First-principles data

With HSE, we obtain for the (11-20) face of Hg3SSeTe (P3m1) (6.7 Å thick layer) an electron affinity of 4.41 eV. Calculations on RuCoAl$_4$ (No. 166) with MS2 yield a density of states within about 0.2 eV of the Fermi level of 0.509 states/eV per atom. With r²SCAN, we obtain for a zinc-for-silicon substitution (next to 6 Si, 5 Ti and 1 W) in WTi$_3$Si$_2$Ge$_2$ (No. 6) (substitution level 1/8) a density of states within about 0.4 eV of the Fermi level of 0.572 states/eV per atom. With PW91, we obtain for a neutral selenium vacancy defect (next to 2 Sn and 1 Zr) in a sheet of ZrSnSe$_4$ (cell size N$_{atoms}$ = 36) a work function of 5.65 eV. Measurements on WO2 (P21/c) find a work function of 4.95 eV. With GGA-PBE, we obtain for the (001) surface of rutile WO2 (P42/mnm) (6.7 Å film) a work function of 3.94 eV. Calculations on Y$_3$ScSi$_6$N$_8$O$_6$ (No. 8) with LDA (remark: doubtful: it includes the strain energy of another functional's geometry) yield an energy of mixing from Y2Si3N4O3 and Sc2Si3N4O3 in the P-421m structure of 1.461 meV/atom. With GGA-PBEsol, we obtain for Ga$_3$PAs$_2$ (100) (No. 44) (3.9 Å thin film) a computed smallest direct gap of 1.766 eV. With GGA-PBEsol, we obtain for a neutral molybdenum-on-sulfur antisite defect (2-fold site) in MoS$_3$ (molybdenum trisulfide) (No. 74) (cell size N$_{atoms}$ = 32) a mean outward shift of the defect site's first shell of neighbours of 0.006 Å and a largest shift of a host atom of 0.817 Å. Calculations on ordered Sc$_{0.25}$Al$_{0.75}$N (No. 221) with LDA yield a volume of 8.9 Å³/atom. Calculations on a hafnium-for-tungsten substitution (3-fold site) in Ti$_3$W$_3$Al$_2$C$_4$ (No. 164) (dopant: Hf, 16.7%) with r²SCAN yield a density of states within about 0.4 eV of the Fermi level of 0.365 states/eV per atom. Experiment gives bulk GeS2 (amorphous) an optical gap of 3.07 eV. With HSE06@PBE, we obtain for a two-dimensional structure of GeS$_2$ (germanium disulfide) (No. 137) (number of layers: 1) a computed band gap of 2.55 eV. With vdW-DF, we obtain for Al$_2$NP (11$\bar{2}$0) (No. 160) (5.2 Å thin film) an ionization energy of 5.23 eV. Calculations on rock-salt ytterbium monosulfide (001) (14.1 Å thin film) with SCAN (remark: 4f levels left out) yield an ionization energy of 5.24 eV. With r²SCAN, we obtain for SrCd$_2$Sb$_2$ (No. 12) a computed band gap of 0.34 eV. With GGA-PBEsol, we obtain for a neutral nitrogen vacancy defect in ordered Ta$_{0.5}$Nb$_{0.5}$N (No. 187) (cell size N$_{atoms}$ = 36) a density of states within about 0.4 eV of the Fermi level of 0.194 states/eV per atom. Calculations on SrMg$_2$N$_2$ (11$\bar{2}$0) (No. 164) (7.3 Å thin film) with PBE0@PBE yield a computed smallest direct gap of 2.298 eV.